DFT results

Compound, System, Theory, Remark, Result
a-InGaZnO4 model prepared by cooling at 270 K/ps, "O atom (bonded to 2 In, 1 Ga and 1 Zn; 3.24 Å from the defect) at an O vacancy (charge 0; the missing O was bonded to 2 In and 2 Zn; nearest metals Zn at 1.5 Å, Zn at 1.9 Å, In at 1.9 Å, In at 2.4 Å and Ga at 3.5 Å)", LAK on r²SCAN geometries, "such values missed their lab check; a learned potential made the glass; the sign means little, as η is near 1", ¹⁷O NMR quadrupolar coupling parameter C_Q -1.70 MHz
"amorphous mixed oxide of indium, gallium and zinc in the atomic proportions 4:1:1", "O atom (neighbours Ga at 1.96 Å (which has 5 O), In at 2.19 Å (6 O), In at 2.19 Å (5 O), In at 2.32 Å (7 O); 3.99 Å from the defect) at an O vacancy holding one H (charge -1; as H on metal; the missing O was bonded to 3 In and 1 Zn; nearest metals Ga at 1.7 Å, In at 1.7 Å, In at 2.5 Å, In at 2.9 Å and Zn at 3.2 Å)", HSE06 on r²SCAN geometries, "such values missed their lab check; a learned potential made the glass; metals trap two of the electrons, and in HSE06 such forms are almost never as stable as charge +1; the sign means little, as η is near 1", ¹⁷O NMR quadrupolar coupling parameter C_Q -2.39 MHz; quadrupole asymmetry parameter η 0.94
amorphous In-Ga-Zn oxide (In:Ga:Zn = 4:2:3), "O atom (neighbours Ga at 1.90 Å (which has 4 O), Zn at 1.96 Å (4 O), In at 2.13 Å (5 O), Zn at 2.14 Å (4 O); 2.1 Å from the defect) at an O vacancy (charge +2; the missing O was bonded to 1 Ga and 2 Zn; nearest metals Zn at 2.0 Å, Ga at 2.1 Å, Zn at 2.3 Å, In at 3.5 Å and Ga at 3.6 Å)", HSE06 on r²SCAN geometries, such values missed their lab check; a learned potential made the glass, ¹⁷O NMR quadrupolar coupling parameter C_Q 2.09 MHz; quadrupole asymmetry parameter η 0.45
amorphous ternary oxide containing indium and zinc in a mole ratio of 1 to 3, "O atom (bonded to 2 In and 2 Zn; 2.75 Å from the defect) at an O vacancy holding one H (charge -1; as H on metal; the missing O was bonded to 2 In and 2 Zn; nearest metals Zn at 1.8 Å, In at 2.0 Å, In at 2.3 Å, Zn at 2.4 Å and Zn at 3.3 Å)", DFT-r2SCAN, "such values missed their lab check; a learned potential made the glass; it may ionize in a larger cell; metals trap two of the electrons, and in HSE06 such forms are almost never as stable as charge +1", ¹⁷O NMR quadrupolar coupling parameter C_Q 1.27 MHz; quadrupole asymmetry parameter η 0.71
amorphous ternary oxide containing gallium and zinc in a mole ratio of 1 to 1, "O atom (bonded to 1 Ga and 3 Zn at 1.89 to 2.18 Å), undefected host, quenched structure no. 1", HSE06 on r²SCAN geometries, such values missed their lab check; a learned potential made the glass, ¹⁷O NMR quadrupolar coupling parameter C_Q 3.73 MHz
amorphous ternary oxide containing indium and zinc in a mole ratio of 1 to 5, "O atom (bonded to 4 Zn; 3.41 Å from the defect) at interstitial H (charge -1; as H on metal; nearest metals Zn at 1.6 Å, Zn at 1.9 Å, Zn at 2.4 Å, Zn at 2.4 Å and Zn at 2.9 Å)", HSE06 on r²SCAN geometries, such values missed their lab check; a learned potential made the glass; usually not the lowest form at this charge, ¹⁷O NMR quadrupolar coupling parameter C_Q 2.28 MHz
"amorphous mixed oxide of indium, gallium and zinc in the atomic proportions 10:1:1", "O atom (bonded to 4 In at 2.07 to 2.31 Å), undefected host, quenched structure no. 1", LAK on r²SCAN geometries, such values missed their lab check; a learned potential made the glass, ¹⁷O NMR quadrupolar coupling parameter C_Q 2.21 MHz
"amorphous mixed oxide of indium, gallium and zinc in the atomic proportions 2:2:1", "O atom (bonded to 2 In and 1 Zn; 2.97 Å from the defect) at interstitial H (charge -1; as H on metal; nearest metals In at 1.9 Å, In at 2.0 Å, Zn at 2.5 Å, Ga at 2.7 Å and Zn at 3.1 Å)", HSE06 on r²SCAN geometries, such values missed their lab check; a learned potential made the glass; usually not the lowest form at this charge; includes a lasting rearrangement of the glass, ¹⁷O NMR quadrupolar coupling parameter C_Q 5.10 MHz
amorphous In-Ga oxide (In:Ga = 3:1), "O atom (bonded to 3 In; to 4 In without the defect; 3.08 Å from the defect) at an O vacancy (charge 0; the missing O was bonded to 4 In; nearest metals In at 1.9 Å, In at 2.1 Å, In at 2.3 Å, In at 3.0 Å and Ga at 3.2 Å)", LAK on r²SCAN geometries, such values missed their lab check; a learned potential made the glass; it may ionize in a larger cell, ¹⁷O NMR quadrupolar coupling parameter C_Q 3.42 MHz
"amorphous mixed oxide of indium, gallium and zinc in the atomic proportions 1:4:1", "O atom (bonded to 2 In and 1 Ga; 3.35 Å from the defect) at an O vacancy holding one H (charge -1; as H on metal; the missing O was bonded to 1 In and 2 Ga; nearest metals Ga at 1.5 Å, In at 1.6 Å, Ga at 2.3 Å, Ga at 3.3 Å and Zn at 3.6 Å)", HSE06 on r²SCAN geometries, "such values missed their lab check; a learned potential made the glass; metals trap two of the electrons, and in HSE06 such forms are almost never as stable as charge +1", ¹⁷O NMR quadrupolar coupling parameter C_Q 5.86 MHz
"amorphous mixed oxide of indium, gallium and zinc in the atomic proportions 1:1:2", "O atom (bonded to 1 Ga and 2 Zn; to 1 In, 1 Ga and 2 Zn without the defect; 3.55 Å from the defect) at interstitial H (charge -1; as a hydroxyl; nearest metals Zn at 2.4 Å, Ga at 2.6 Å, Ga at 2.7 Å, Zn at 3.0 Å and Ga at 3.0 Å)", LAK on r²SCAN geometries, "such values missed their lab check; a learned potential made the glass; metals trap two of the electrons, and in HSE06 such forms are almost never as stable as charge +1", ¹⁷O NMR quadrupolar coupling parameter C_Q 3.31 MHz
"amorphous mixed oxide of indium, gallium and zinc in the atomic proportions 1:2:1", "O atom (bonded to 1 In, 1 Ga and 1 Zn; 2.80 Å from the defect) at an O vacancy holding one H (charge +1; as H on metal; the missing O was bonded to 1 In, 2 Ga and 1 Zn; nearest metals Ga at 1.8 Å, Ga at 2.1 Å, In at 2.2 Å, Zn at 2.4 Å and Zn at 3.6 Å)", HSE06 on r²SCAN geometries, such values missed their lab check; a learned potential made the glass, ¹⁷O NMR quadrupolar coupling parameter C_Q 5.02 MHz
amorphous In-Zn oxide (In:Zn = 1:2), "O atom (bonded to 2 In and 1 Zn; 2.95 Å from the defect) at an O vacancy holding one H (charge +1; as H on metal; the missing O was bonded to 3 In and 1 Zn; nearest metals Zn at 2.1 Å, In at 2.1 Å, In at 2.6 Å, In at 3.1 Å and In at 3.2 Å)", DFT-r2SCAN, such values missed their lab check; a learned potential made the glass, ¹⁷O NMR quadrupolar coupling parameter C_Q -3.34 MHz; quadrupole asymmetry parameter η 0.54
amorphous form of In2O3, "O atom (bonded to 3 In; 2.62 Å from the defect) at an O vacancy (charge +2; the missing O was bonded to 4 In; nearest metals In at 2.2 Å, In at 2.5 Å, In at 2.9 Å, In at 3.0 Å and In at 3.6 Å)", HSE06 on r²SCAN geometries, such values missed their lab check; a learned potential made the glass, ¹⁷O NMR quadrupolar coupling parameter C_Q 6.20 MHz
amorphous In-Ga-Zn oxide (In:Ga:Zn = 3:1:2), "O atom (bonded to 4 In at 2.15 to 2.25 Å), defect-free, quenched sample 1", LAK on r²SCAN geometries, such values missed their lab check; a learned potential made the glass, ¹⁷O NMR quadrupolar coupling parameter C_Q -2.82 MHz
"amorphous mixed oxide of indium, gallium and zinc in the atomic proportions 2:1:1", "O atom (bonded to 1 Ga and 3 Zn; 2.82 Å from the defect) at interstitial H (charge -1; as H on metal; nearest metals Ga at 1.7 Å, Ga at 1.7 Å, Ga at 2.8 Å, Ga at 3.1 Å and Zn at 3.3 Å)", DFT-r2SCAN, "such values missed their lab check; a learned potential made the glass; usually not the lowest form at this charge; the sign means little, as η is near 1", ¹⁷O NMR quadrupolar coupling parameter C_Q 2.25 MHz; quadrupole asymmetry parameter η 0.94
"amorphous mixed oxide of indium, gallium and zinc in the atomic proportions 1:3:6", "O atom (bonded to 1 Ga and 2 Zn; 3.85 Å from the defect) at interstitial H (charge -1; as a hydroxyl; nearest metals Zn at 2.5 Å, Zn at 2.5 Å, Zn at 2.6 Å, Zn at 2.8 Å and Zn at 3.0 Å)", HSE06 on r²SCAN geometries, "such values missed their lab check; a learned potential made the glass; it may ionize in a larger cell; metals trap two of the electrons, and in HSE06 such forms are almost never as stable as charge +1; the sign means little, as η is near 1", ¹⁷O NMR quadrupolar coupling parameter C_Q 3.41 MHz
"amorphous mixed oxide of indium, gallium and zinc in the atomic proportions 1:1:4", "O atom (bonded to 4 Zn; 3.47 Å from the defect) at an O vacancy (charge 0; the missing O was bonded to 4 Zn; nearest metals Zn at 1.7 Å, Zn at 1.9 Å, Zn at 1.9 Å, Zn at 3.0 Å and In at 3.4 Å)", HSE06 on r²SCAN geometries, "such values missed their lab check; a learned potential made the glass; the sign means little, as η is near 1", ¹⁷O NMR quadrupolar coupling parameter C_Q -2.40 MHz
amorphous In-Ga oxide (In:Ga = 2:1), "O atom (bonded to 3 Ga; 3.56 Å from the defect) at an O vacancy (charge 0; the missing O was bonded to 3 In and 1 Ga; nearest metals In at 1.7 Å, In at 2.0 Å, Ga at 2.2 Å, In at 2.7 Å and Ga at 3.3 Å)", HSE06 on r²SCAN geometries, such values missed their lab check; a learned potential made the glass; includes a lasting rearrangement of the glass, ¹⁷O NMR quadrupolar coupling parameter C_Q 5.81 MHz
amorphous ternary oxide containing indium and gallium in a mole ratio of 1 to 1, "O atom (bonded to 2 In and 1 Ga; 3.46 Å from the defect) at an O vacancy holding one H (charge -1; as H on metal; the missing O was bonded to 3 In and 1 Ga; nearest metals Ga at 1.7 Å, In at 1.8 Å, In at 2.5 Å, Ga at 3.6 Å and Ga at 3.7 Å)", DFT-r2SCAN, "such values missed their lab check; a learned potential made the glass; metals trap two of the electrons, and in HSE06 such forms are almost never as stable as charge +1", ¹⁷O NMR quadrupolar coupling parameter C_Q 5.35 MHz; quadrupole asymmetry parameter η 0.43
amorphous ternary oxide containing indium and gallium in a mole ratio of 1 to 5, "O atom (bonded to 3 Ga at 1.81 to 2.31 Å), undefected host, quenched structure no. 2", HSE06 on r²SCAN geometries, "such values missed their lab check; a learned potential made the glass; the sign means little, as η is near 1", ¹⁷O NMR quadrupolar coupling parameter C_Q -5.18 MHz
amorphous In-Ga-Zn oxide (In:Ga:Zn = 5:1:3), "O atom (bonded to 3 In and 1 Zn; 3.33 Å from the defect) at an O vacancy (charge +2; the missing O was bonded to 2 In and 1 Zn; nearest metals Zn at 2.2 Å, In at 2.3 Å, In at 2.7 Å, Zn at 3.2 Å and In at 3.3 Å)", LAK on r²SCAN geometries, such values missed their lab check; a learned potential made the glass, ¹⁷O NMR quadrupolar coupling parameter C_Q 3.17 MHz
amorphous ternary oxide containing gallium and zinc in a mole ratio of 1 to 5, "O atom (bonded to 2 Ga and 1 Zn; 2.47 Å from the defect) at interstitial H (charge -1; as a hydroxyl; nearest metals Zn at 2.2 Å, Ga at 2.3 Å, Zn at 2.5 Å, Zn at 2.6 Å and Zn at 2.7 Å)", HSE06 on r²SCAN geometries, "such values missed their lab check; a learned potential made the glass; metals trap two of the electrons, and in HSE06 such forms are almost never as stable as charge +1; includes a lasting rearrangement of the glass", ¹⁷O NMR quadrupolar coupling parameter C_Q 5.30 MHz